H12CuSnN2O6 [P-1, triclinic]; PBEsol+D3 (remark: doubtful); effective mass of electrons: 3.29 m0
ZrO2 [P42/nmc], +1% uniaxial strain along [001], other dimensions held; PBEsol; effective mass of electrons: 0.78 m0
zinc metasilicate (ZnSiO3) [Ibam, orthorhombic], [001] axis strained uniaxially by -1.2%; PBE; effective mass of electrons: 0.46 m0
Pb4SSe2Te [R3m, rhombohedral], ε_biax = +1% in the (0001) plane; PBE; effective mass of electrons: 0.13 m0
antifluorite lithium telluride [Fm-3m, cubic], under 1 GPa pressure; r2SCAN; effective mass of electrons: 0.34 m0
NaCl-type cesium fluoride; PBEsol; effective mass of electrons: 0.40 m0
TlGeI3 [R3m]; mBJ; effective mass of electrons: 0.34 m0
B3P2As [I-4m2, tetragonal], [100] axis strained uniaxially by -1%; GFN1-xTB (tight binding) (remark: doubtful); effective mass of electrons: 0.43 m0
CGeSi14 [P-42m, tetragonal]; rSCAN (remark: doubtful: the gap is so narrow that the bands may be inverted); effective mass of electrons: 0.18 m0
RuO4 [C2/c]; r2SCAN+rVV10; effective mass of electrons: 2.33 m0
lutetium niobate (LuNbO4) [P-4m2, tetragonal], under 4 GPa pressure; PW91 (remark: doubtful); effective mass of electrons: 0.59 m0
MnAl2Te4 [Fmm2]; PBE; effective mass of electrons: 0.62 m0
Ga2Al3As4Sb [R3m, rhombohedral]; PBEsol (remark: doubtful: the gap is so narrow that the bands may be inverted); effective mass of electrons: 0.05 m0
Sr2CaZr2O7 [I4mm], on the lattice of Sr2CaTi2O7; vdW-DF-cx; effective mass of electrons: 0.47 m0
Sr2BiNbO6 [Pmm2, orthorhombic]; PBEsol; effective mass of electrons: 1.80 m0
Hg2Mg3S4Se [R3m, rhombohedral]; PBEsol (remark: doubtful: the gap is so narrow that the bands may be inverted); effective mass of electrons: 0.07 m0
Sr2ScNbO6 [Amm2, orthorhombic], ε_biax = +1.5% in the (010) plane; WC; effective mass of electrons: 1.12 m0
BePbF4 [Pnma], at 0.5 GPa; LDA; effective mass of electrons: 0.78 m0
GeSi7C8 [R3m], -3% uniaxial strain along [0001]; PBE; effective mass of electrons: 0.42 m0
mercury(I) sulfate (Hg2SO4) [P2/c, monoclinic], -3% equibiaxial strain in (001), other strain components zero; r2SCAN+rVV10; effective mass of electrons: 0.39 m0
scandium niobate (ScNbO4) [P-4m2, tetragonal], constrained to the YNbO4 lattice; mBJ (remark: doubtful); effective mass of electrons: 0.87 m0
BaPS3 [P21/c]; PBEsol; effective mass of electrons: 1.24 m0
MgZnSi2O6 [R3, rhombohedral], [11-20] axis strained uniaxially by -3.6%; PBE; effective mass of electrons: 0.40 m0
Mo2SSe3 [P-6m2], +1.5% biaxial strain in the (0001) plane; PBE+D3(BJ); effective mass of electrons: 0.75 m0
hafnium silicate (HfSiO4) [P2_1/c, monoclinic]; TASK (remark: doubtful); effective mass of electrons: 1.34 m0
Ga2BAl3N6 [P31m], -1% biaxial strain in the (0001) plane; PBEsol; effective mass of electrons: 0.30 m0
BaFI [P4/nmm, tetragonal], constrained to the BaFBr lattice; PW91; effective mass of electrons: 0.44 m0
GeSiC2 [P3m1, trigonal]; PBEsol; effective mass of electrons: 0.36 m0
HfGe2SiO8 [Pm, monoclinic]; r2SCAN; effective mass of electrons: 0.47 m0
chalcopyrite ZnSnP2 [I-42d]; r2SCAN; effective mass of electrons: 0.10 m0
Bi4Te3Se3, 2D sheet, biaxial strain ε_∥ = +2.25%; WC; effective mass of electrons: 0.09 m0
Mo4S5Se3 [P3m1, trigonal], ε_biax = -1.2% in the (0001) plane; GFN1-xTB (tight binding) (remark: doubtful: it relaxed to a cell whose proportions differ from the given one's by over 8%); effective mass of electrons: 1.01 m0